Simulation summary

At the DD-PBE0 on HSE06 geometries level, a vacancy of B next to a vacancy of N in h-BN in P63/mmc (at the measured lattice, charge -1, spin 1/2, about C2v symmetry, nucleus: B with 3 N at 1.44 to 1.47 Å, 3.81 Å from the atom with the most spin, mean of 2 alike) shows a ¹¹B isotropic HFCC of 5.76 MHz, a ¹¹B anisotropic hyperfine constant b (A∥ = a + 2b) of 0.72 MHz, a ¹¹B quadrupolar coupling constant CQ of 3.68 MHz and a net spin within the atom's Voronoi cell of 0.004 electrons.